DFT results

Within r2SCAN ΔSCF on r2SCAN+rVV10 geometries, a surface N atom (bonded to H and Si, and to Si of the adsorbate; donating an H bond to N; level with the adsorbate-free surface's top heavy atom) beside the adsorbed product of the step N-SiCl3* + N2H4 → N-SiCl2(NHNH2)* + HCl (earlier: SiCl4 binds at N-H and loses Cl as HCl) on β-Si₃N₄(0001) surface with 6.0 NH₂ and 6.0 NH groups per nm² (adsorbed at an areal density of 0.67/nm²) (remark: its lab check passed, but had no case like this; the product may have lower forms) is found to have a core-level N 1s binding energy (from the vacuum level of the adsorbate-free surface, calibrated to one measured line) of 401.61 eV, a core-level N 1s binding-energy shift (relative to the substrate's own line) of 1.19 eV, an initial-state part of the N 1s shift (relative to the substrate's own line) of 0.74 eV and a final-state (screening) part of the N 1s shift (relative to the substrate's own line) of 0.45 eV.
Within RPBE ΔSCF on r2SCAN+rVV10 geometries, an N atom (in H6NSi2; bonded to 2 Si, and to Ti of the surface) of the adsorbed product of the step SiH3(NSi2H6) → SiH3* + NSi2H6* on clean TiN(100) surface (adsorbed at an areal density of 0.86/nm²) (remark: its lab check passed, but had no case like this; the program warned about the relaxation's electronic state; the product may have lower forms) is found to have a core-level N 1s binding energy (from the Fermi level, calibrated to one measured line) of 397.68 eV and a core-level N 1s binding-energy shift (relative to the substrate's own line) of 0.47 eV.